Hf2GaN (R3m), neutral Ga monovacancy, 28-atom supercell by r2SCAN → mean outward NN displacement Δr around the defect -0.011 Å, displacement d_max of the most displaced host atom 0.063 Å